First-principles data

formula, space group, case, functional, remark, result, measured
Al₃In₄Sb₇, "Cm, #8", "substitutional Ge on the Sb site (site 5 of 7), 1 in every 21 substituted", r2SCAN, -, lattice parameter along the a axis 19.66 Å; unit-cell parameter b 4.491 Å; lattice parameter c 11.03 Å; average of the 4 shortest interatomic distances from the doping site 2.613 Å; atomic volume change ΔΩ/Ω_0 -0.971 %, -
PdNi2Sn4, P-1, -, r2SCAN, -, lattice parameter along the a axis 4.126 Å; unit-cell parameter b 5.257 Å; lattice parameter c 6.578 Å; density 8.850 g cm⁻³; average nearest-neighbor distance 2.665 Å; average distance d_avg from Ni to the 10 nearest atoms 2.694 Å, -
Zr6MnIn2, P-62m, -, PBEsol, -, lattice parameter along the a axis 8.040 Å; lattice parameter c 3.336 Å; density 7.399 g cm⁻³; average nearest-neighbor distance 2.827 Å; average distance d_avg from In to the 11 nearest atoms 3.102 Å, -
C₄Hf₄Zr, "I4/m, #87", "substitutional N on the C site, 1 in every 16 substituted", r2SCAN, -, lattice parameter along the a axis 7.386 Å; lattice parameter c 4.611 Å; average of the 6 shortest interatomic distances from the doping site 2.310 Å; atomic volume change ΔΩ/Ω_0 -0.443 %, -
NbO₅V, "C2/m, #12", -, r²SCAN+D3(BJ), doubtful: a label or description may not fit the structure that was computed, lattice parameter along the a axis 10.03 Å; unit-cell parameter b 3.695 Å; lattice parameter c 10.90 Å, -
ordered AgTe₀.₅S₀.₅, "P1, #1", "substitutional Zn on the Ag site (site 3 of 4), 1 in every 16 substituted", PBEsol, -, lattice parameter along the a axis 5.996 Å; unit-cell parameter b 6.170 Å; lattice parameter c 6.049 Å; average distance from the dopant site to its nearest neighbor 2.235 Å; atomic volume change ΔΩ/Ω_0 1.481 %, -
ordered Cd₀.₂₅Hg₀.₅Zn₀.₂₅Te, "P4̄2m, #111", "substitutional In on the Zn site, 1 in every 4 substituted", r2SCAN, -, lattice parameter along the a axis 6.498 Å; lattice parameter c 6.503 Å; average of the 4 shortest interatomic distances from the doping site 2.856 Å; atomic volume change ΔΩ/Ω_0 2.329 %, -
Al₂BaSe₂Te₂, "Cccm, #66", -, HSE06, -, lattice parameter along the a axis 6.506 Å; unit-cell parameter b 11.82 Å; lattice parameter c 11.96 Å, -
Cu3AsS4, P-43m, -, r2SCAN, -, lattice parameter along the a axis 5.258 Å; density 4.499 g cm⁻³; average nearest-neighbor distance 2.274 Å; average distance d_avg from As to the 4 nearest atoms 2.295 Å, "Cu3AsS4 (enargite, Pmn21): density = 4.45 g/cm³ (natural mineral)"
AlFe₃Sc₂, "P6₃/mmc, #194", -, r2SCAN, -, lattice parameter along the a axis 5.076 Å; lattice parameter c 8.231 Å, -
AlCo₂Ge, "P4/mmm, #123", -, r2SCAN, -, lattice parameter along the a axis 3.818 Å; lattice parameter c 3.135 Å, -
ilmenite-type zinc metagermanate, "R3̄, #148", -, r2SCAN, -, lattice parameter along the a axis 4.975 Å; lattice parameter c 13.87 Å, "a = 4.957, c = 13.86 Å (ilmenite type, high-pressure phase)"
Al₆As₅GaP₂, "R3m, #160", -, r2SCAN, -, lattice parameter along the a axis 3.973 Å; lattice parameter c 68.12 Å, -
ordered ScCu₂Ga₁.₅Al₀.₅, "P4̄m2, #115", -, r2SCAN, -, lattice parameter along the a axis 3.899 Å; lattice parameter c 10.31 Å, -
Br₅CsMgRb₂, "Immm, #71", "substitutional Ba on the Rb site, 1 in every 8 substituted", r2SCAN, -, lattice parameter along the a axis 5.289 Å; unit-cell parameter b 7.979 Å; lattice parameter c 16.08 Å; average of the 7 shortest interatomic distances from the doping site 3.332 Å; atomic volume change ΔΩ/Ω_0 0.999 %, -
AlGaNSb, "Cc, #9", -, HSE06, -, lattice parameter along the a axis 7.503 Å; unit-cell parameter b 7.495 Å; lattice parameter c 6.256 Å; density 5.420 g cm⁻³; average nearest-neighbor distance 2.129 Å; lattice parameter β (conventional cell) 125.9 degrees, -
Cd₃Mg₃Se₂Te₄, "P3m1, #156", "substitutional Na on the Mg site (site 2 of 3), 1 in every 9 substituted", r2SCAN, -, lattice parameter along the a axis 4.472 Å; lattice parameter c 22.27 Å; average of the 4 shortest interatomic distances from the doping site 2.911 Å; atomic volume change ΔΩ/Ω_0 0.620 %, -
FeLaP₂Ru, "I4̄m2, #119", "substitutional Lu on the La site, 1 in every 5 substituted", r2SCAN, -, lattice parameter along the a axis 3.919 Å; lattice parameter c 10.67 Å; average of the 16 shortest interatomic distances from the doping site 3.213 Å; atomic volume change ΔΩ/Ω_0 -2.978 %, -
tetradymite (Bi2Te2S), R-3m, -, r²SCAN+D3(BJ), -, lattice parameter along the a axis 4.255 Å; lattice parameter c 30.44 Å, "a = 4.238, c = 29.589 Å (tetradymite)"
CoLa₂Si, "R3m, #160", "substitutional Ca on the La site (site 1 of 2), 1 in every 14 substituted", PBEsol, -, lattice parameter along the a axis 4.034 Å; lattice parameter c 22.61 Å; average of the 6 shortest interatomic distances from the doping site 3.035 Å; atomic volume change ΔΩ/Ω_0 -0.393 %, -
InAl3Sb4, P1, -, HSE06, -, lattice parameter along the a axis 4.426 Å; unit-cell parameter b 7.660 Å; lattice parameter c 7.670 Å; density 4.624 g cm⁻³; average nearest-neighbor distance 2.683 Å; average distance d_avg from Sb to the 4 nearest atoms 2.712 Å, -
AlK₃O₃, "C2/m, #12", "substitutional Pb on the Al site, 1 in every 4 substituted", HSE06, -, lattice parameter along the a axis 7.061 Å; unit-cell parameter b 11.32 Å; lattice parameter c 6.574 Å; average of the 4 shortest interatomic distances from the doping site 2.185 Å; atomic volume change ΔΩ/Ω_0 5.728 %, -
MgNa₂Se₄Zr, "P2/m, #10", -, r2SCAN, -, lattice parameter along the a axis 6.816 Å; unit-cell parameter b 3.932 Å; lattice parameter c 7.219 Å, -
Co₅Ir₂, "R3̄m, #166", "substitutional Rh on the Co site (site 2 of 3), doped with 20% rhodium", PBEsol, -, lattice parameter along the a axis 2.609 Å; lattice parameter c 43.36 Å; average of the 12 shortest interatomic distances from the doping site 2.588 Å; atomic volume change ΔΩ/Ω_0 3.363 %, -